Simulation summary

We ran HISS on an N dangling bond (backed by two Ga and one Al) near the interface of Si3N4 on the polar faces of Al0.25Ga0.75N (1.1 Å into the Al0.25Ga0.75N from interface 2, the N face, (000-1), of Al0.25Ga0.75N against Si3N4) (remark: one site in one model; the same calculation in HSE06 failed its lab check on Si and SiC) and found that its 0/-1 trap level above the Al₀.₂₅Ga₀.₇₅N valence band edge is 1.98 eV.
When the intermediate in the aqueous cleavage of the Si-O bond of Si(NH2)2(OH)-OSiH3 (a cluster model of silicon oxynitride) by OH⁻ (3 further explicit waters, etchant at 1 mol/L, associative path; at this point: adduct) is calculated with B3LYP-D4/C-PCM, the Si–O distance to the leaving group is 1.811 Å.
We ran HSE06 on substrate-free 1L black phosphorus (phosphorene) with one adsorbed Co atom (remark: the same atoms are lower as another defect; such sites, shapes and spins missed their lab check) and found that its height of cobalt above the surface atomic plane of the 2D layer (charge state 0) is 1.28 Å, its Bader charge on Co (q = 0) is 0.39 e, its total magnetic moment (spin only) in charge state -1 is 2 μ_B, its d_min(Co–P) in charge state -1 is 2.30 Å and its Bader charge on Co (q = -1) is 0.43 e.
When a surface O atom (bonded to H and Zn, and to In of the adsorbate; donating an H bond to O; 0.6 Å above the adsorbate-free surface's top heavy atom; one of 2 alike) beside reacted InMe3 (split into C2H6In (on O) and CH3 (on Zn)) on hydroxyl-covered wurtzite-type ZnO(0001) bearing 5.6 bridge-bonded OH groups per square nanometer (coverage 0.92 per nm²) is calculated with r2SCAN ΔSCF on r2SCAN+rVV10 geometries (remark: its lab check passed, but had no case like this; the slab has an unscreened polarization field; other products may be lower), the O 1s final-state shift vs. the substrate line is 1.06 eV.
We ran r²SCAN on Cu diffusing by the vacancy mechanism in TiN (titanium(III) nitride) (space group Fm3̄m) (on Ti's site, paired with a vacancy of Ti) and found that its Bader atomic charge of copper in the transition-state configuration is 0.66 e, its magnetic moment of Cu at the transition state is 0.0 μ_B, its defect relaxation volume in the saddle-point configuration is 3.3 Å3, its minimum Cu-N distance at the transition state is 1.95 Å and its minimum Cu-Ti distance at the transition state is 2.51 Å.
We ran r2SCAN+rVV10 on the reaction SiH4(g) + H* → SiH3* + H2(g) (exchange with a surface group; the molecule's Si atom gives one of its own H atoms to the leaving group, and takes the surface's) at a surface Ge atom on H-covered Ge(111) (1.25 nm² cell) and found that its lower bound on the magnitude of the imaginary frequency at the transition state is 1046 cm^-1.
When the capture of a free electron by vapor-phase Co(CO)(NO)(PF₃) with dissociation to Co(CO)(PF₃)⁻ + NO is calculated with r2SCAN-D4//ωB97X-D3(BJ) (remark: not checked against measurements; a ground state's spin is unsure), the thermochemical reaction threshold ΔE(0 K) is 1.48 eV.
When the gas-phase reaction InCl2I → InClI + Cl is calculated with PBE0-D3(BJ), the In-Cl internuclear distance to the outgoing ligand in the undissociated reactant is 2.304 Å, the total Wiberg-Mayer bond order to the leaving ligand is 0.91, the relaxed stretching force constant of the bond being broken is 223 N/m, the Bader charge of the leaving ligand in the reactant is -0.55 e and the electronic bond dissociation energy without fragment relaxation is 358 kJ/mol.
When the reaction Ni(acac)2* → Ni(acac)2(g) at the added Ni atom (originally bonded to 4 Cl) on NiCl2(10-14) with one added NiCl2 unit (1.44 nm² cell) is calculated with ωB97M-V//r2SCAN+rVV10 (remark: not checked against measurements; another spin state is close in energy), the E_des of the etch product is 2.15 eV.
We ran LDA on Pbcn-phase HfO₂ with Al and Nb substituting 3.12% and 3.12% of the cations, respectively (stress-free, one quasi-random Hf30AlNbO64 cell) (remark: not checked against measurements) and found that its shortest edge length of the pseudo-cubic unit cell is 4.866 Å, its intermediate pseudo-cubic cell parameter is 5.125 Å and its longest pseudocubic axis is 5.621 Å.
When CC(C)O(ads) → CCO(ads) + C(ads) on Mo(321) is calculated with optB88-vdW//rev-vdW-DF2 (remark: not checked against measurements), the reaction energy at infinite separation of the adsorbed species is -0.31 eV.
We ran PBEsol + transition-state theory with r2SCAN vibrations on V_Ru-V_Si divacancy in RuSi (ruthenium monosilicide) (space group Pm3̄m) (remark: the same calculation in r2SCAN missed its lab check on diffusion in compounds) and found that its lg D of the migrating defect, D in cm² s⁻¹, 300 °C is -23.6.